Crystal; Space group; System; Theory; Remark; Result
NbMn₂Pd₉; P4/mmm; -; r2SCAN; the magnetic order is undecided; "largest atomic moment 4.21 μB; magnetisation 0.00 T; size of the spin polarisation at Fermi level 0.00 %; lead of parallel spins over the best other order -2 meV per magnetic atom"
Mn₅Al₂Ge; I4/mmm; -; r2SCAN; -; net moment 0.0 μB per atom
Sr3Ir2Sn2; Pbcm; -; r2SCAN; -; volume 27 Å³ per atom
CaAcIn; P6₃/mmc; (11-24) face; r2SCAN; -; work function 3.0 eV